Computed values

formula & case & theory & remark & result \\
\hline
vitreous Sc$_{2}$O$_{3}$ & one Kr atom, at one cell's bottleneck, in a ring of 5 Sc and 5 O atoms, centred 1.29 Å from the nearest atom of the undisturbed glass, closest contact Kr to O 2.54 Å, at the transition state & r2SCAN+rVV10 & a learned potential made the glass; bonds of the glass change; a lower path may be missing & highest harmonic vibrational wavenumber of the guest in the rigid glass 210 cm-1; 2nd highest harmonic frequency from the guest-only partial Hessian 170 cm-1 \\
vitreous GeSe$_{2}$ & one NH3 molecule, single-cell bottleneck, center-to-nearest-atom distance 2.26 Å in the pristine glass, closest approach 2.66 Å between H and Se, evaluated at the transition state & r2SCAN+rVV10 & a learned potential made the glass; one of the path's saddles is unconfirmed, so the barrier may be too low; a lower path may be missing & highest harmonic vibrational wavenumber of the guest in the rigid glass 3550 cm-1; 2nd highest harmonic frequency from the guest-only partial Hessian 3540 cm-1; 3rd largest harmonic wavenumber of the guest species with the host immobilized 3410 cm-1; 4th highest harmonic frequency from the guest-only partial Hessian 1620 cm-1; 5th highest harmonic frequency from the guest-only partial Hessian 1600 cm-1; 6th highest harmonic frequency from the guest-only partial Hessian 1060 cm-1 \\
vitreous MgAl$_{2}$O$_{4}$ & one He atom, at one cell's bottleneck, in a ring of 3 Al, 1 Mg and 4 O atoms, centred 1.67 Å from the nearest atom of the undisturbed glass, closest contact He to Al 2.06 Å, at the transition state & r2SCAN+rVV10 & a learned potential made the glass & highest harmonic vibrational wavenumber of the guest in the rigid glass 780 cm-1; 2nd highest harmonic frequency from the guest-only partial Hessian 400 cm-1 \\
vitreous Y$_{2}$Si$_{2}$O$_{7}$ & one N2 molecule, at one cell's bottleneck, in a ring of 2 Y, 3 Si and 5 O atoms, centred 1.1 Å from the nearest atom of the undisturbed glass, closest contact N to O 2.23 Å, at the transition state & r2SCAN+rVV10 & a learned potential made the glass; bonds of the glass change; a lower path may be missing & highest harmonic vibrational wavenumber of the guest in the rigid glass 2440 cm-1; 2nd highest harmonic frequency from the guest-only partial Hessian 420 cm-1; 3rd largest harmonic wavenumber of the guest species with the host immobilized 390 cm-1; 4th highest harmonic frequency from the guest-only partial Hessian 340 cm-1; 5th highest harmonic frequency from the guest-only partial Hessian 310 cm-1 \\
organosilicate glass (SiCOH) with CH3/Si = 1 (Si$_{22}$C$_{22}$O$_{33}$H$_{66}$ model) & one Cl2 molecule, at rest in the deepest energy well of a single cell, centered 2.36 Å from the closest atom of the undisturbed matrix, with a closest contact of 2.66 Å between Cl and H & r2SCAN+rVV10 & the glass is a bond-switching model; for the intact gas, which may also react with the glass & highest harmonic vibrational wavenumber of the guest in the rigid glass 500 cm-1; 2nd highest harmonic frequency from the guest-only partial Hessian 130 cm-1; 3rd largest harmonic wavenumber of the guest species with the host immobilized 120 cm-1; 4th highest harmonic frequency from the guest-only partial Hessian 70 cm-1; 5th highest harmonic frequency from the guest-only partial Hessian 60 cm-1; 6th highest harmonic frequency from the guest-only partial Hessian 50 cm-1 \\
hydrogenated amorphous silicon, with 10% H (modelled as H12Si108) & one Kr atom, at one cell's bottleneck, in a ring of 8 Si atoms, centred 2.17 Å from the nearest atom of the undisturbed glass, closest contact Kr to Si 2.82 Å, at the transition state & r2SCAN+rVV10 & a learned potential made the glass; bonds of the glass change; a lower path may be missing & highest harmonic vibrational wavenumber of the guest in the rigid glass 180 cm-1; 2nd highest harmonic frequency from the guest-only partial Hessian 180 cm-1 \\
amorphous SiBCN containing 8 atomic percent hydrogen (modeled as Si$_{28}$B$_{24}$N$_{54}$C$_{8}$H$_{10}$) & one NO molecule, at rest in the lowest-energy site of one cell, centered 2.88 Å from the nearest atom of the pristine glass, shortest N–N contact 2.73 Å & r2SCAN+rVV10 & the glass is a bond-switching model; bonds of the glass change; the search can miss sites where the gas takes an electron or reacts; for the intact gas, which may also react with the glass; counted from a lower form of the glass & highest harmonic vibrational wavenumber of the guest in the rigid glass 1940 cm-1; 2nd highest harmonic frequency from the guest-only partial Hessian 160 cm-1; 3rd largest harmonic wavenumber of the guest species with the host immobilized 150 cm-1; 4th highest harmonic frequency from the guest-only partial Hessian 110 cm-1; 5th highest harmonic frequency from the guest-only partial Hessian 100 cm-1 \\
BSG (Si$_{30}$B$_{8}$O$_{72}$, B:Si = 4:15) & one triplet O2 molecule, at rest in the lowest-energy site of one cell, centered 3.15 Å from the nearest atom of the pristine glass, shortest O–O contact 3.18 Å & r2SCAN+rVV10 & the glass is a bond-switching model; the search can miss sites where the gas takes an electron or reacts & highest harmonic vibrational wavenumber of the guest in the rigid glass 1640 cm-1; 2nd highest harmonic frequency from the guest-only partial Hessian 80 cm-1; 3rd largest harmonic wavenumber of the guest species with the host immobilized 60 cm-1; 4th highest harmonic frequency from the guest-only partial Hessian 40 cm-1 \\